Simulation summary

Ta segregant at the N-terminated Rh(111)/TiN(111) coincidence interface (energetically preferred site, 1.00 nm² of interface per solute atom, 16:13 surface cells matched at 13.9°, mismatch strain of -0.4% and -0.4% taken up by TiN) was studied in r2SCAN (remark: an idealized interface, with no sites tried inside the TiN), where its shortest Ta-N distance from the solute equals 2.09 Å, its shortest Ta-Rh distance from the solute equals 2.62 Å, its Bader charge of the Ta solute equals 1.94 e, its Hirshfeld magnetic moment of the Ta solute equals 0.00 μB and its Voronoi volume of the Ta solute equals 12.3 Å³.